Calculated properties

HSE run on CdZnO2 [#36] finished: lattice constant a = 3.148 Å, lattice constant b = 12.67 Å, lattice constant c = 5.207 Å, density = 6.709 g/cm³, mean distance to the nearest neighbour = 2.035 Å, shortest distance between two atoms = 1.970 Å
r²SCAN run on RuCo2Ni3Al6 [#25], Ga_Ni (next to 8 Al, 5 Ni and 1 Ru), 1 in 6 finished: lattice constant a = 2.958 Å, lattice constant b = 5.796 Å, lattice constant c = 8.543 Å, mean distance from the doped site to its 14 nearest neighbours = 2.728 Å, change in volume per atom = 2.213 %
r²SCAN run on Cr5B2Ge [#140] finished: lattice constant a = 5.591 Å, lattice constant c = 10.49 Å
r²SCAN run on Pd12In3Sn [#123], Cd_In (site 1 of 2), 1 in 6 finished: lattice constant a = 4.003 Å, lattice constant c = 15.96 Å, mean distance from the doped site to its 12 nearest neighbours = 2.833 Å, change in volume per atom = -0.073 %